DFT results

Q: What does phonons at Γ and the response to a field (r²SCAN) give for hexagonal CaCuAs (space group No. 194)?
A: The relative permittivity εr (static, AMSET input) is 20.7 and the effective polar optical phonon energy is 26 meV.

Task: estimate the phonons at Γ and the response to a field (r²SCAN+rVV10) result for rhombohedral CdGaPS (space group No. 160).
Answer: relative permittivity εr (static, AMSET input) 10.4 and effective polar optical phonon energy 40 meV

Q: What does phonons at Γ and the response to a field (r²SCAN) give for Bi2OF4 (space group C2/c)?
A: The relative permittivity εr (static, AMSET input) is 28.8 and the effective polar optical phonon energy is 48 meV.

Task: estimate the phonons at Γ and the response to a field (r²SCAN+rVV10) result for rhombohedral PbSb2Te4 (space group No. 166) (temperature: 600, bands: hse06, carriers: electrons, doping: 19).
Answer: relative permittivity εr (static, AMSET input) 164.5 and effective polar optical phonon energy 17 meV

Task: estimate the phonons at Γ and the response to a field (r²SCAN) result for ZnGa2GeN4 (space group I-42m).
Answer: relative permittivity εr (static, AMSET input) 10.0 and effective polar optical phonon energy 88 meV

Task: estimate the phonons at Γ and the response to a field (r²SCAN+rVV10) result for orthorhombic HfSnTe4 (space group No. 36).
Answer: relative permittivity εr (static, AMSET input) 16.4 and effective polar optical phonon energy 14 meV

Task: estimate the phonons at Γ and the response to a field (r²SCAN+rVV10) result for monoclinic NaInCl4 (space group No. 13) (temperature: 300, carriers: electrons, doping: 19).
Answer: relative permittivity εr (static, AMSET input) 6.8 and effective polar optical phonon energy 25 meV

Task: estimate the phonons at Γ and the response to a field (r²SCAN) result for rhombohedral Rb2Sn2O3 (space group No. 166).
Answer: relative permittivity εr (static, AMSET input) 9.0 and effective polar optical phonon energy 34 meV

Q: What does phonons at Γ and the response to a field (r²SCAN) give for cubic Hf3Ni3Sb4 (space group No. 220)?
A: The relative permittivity εr (static, AMSET input) is 43.8 and the effective polar optical phonon energy is 20 meV.

Q: What does phonons at Γ and the response to a field (r²SCAN) give for Zn3V2O8 (space group Cmce)?
A: The relative permittivity εr (static, AMSET input) is 13.1 and the effective polar optical phonon energy is 58 meV.

Task: estimate the phonons at Γ and the response to a field (r²SCAN) result for LaGaTe2 (space group P21/m).
Answer: relative permittivity εr (static, AMSET input) 31.8 and effective polar optical phonon energy 17 meV

Task: estimate the phonons at Γ and the response to a field (r²SCAN) result for orthorhombic Ba11(CN2)2N6 (space group No. 34) (temperature: 900, bands: hse06, carriers: holes, doping: 19).
Answer: relative permittivity εr (static, AMSET input) 36.9 and effective polar optical phonon energy 32 meV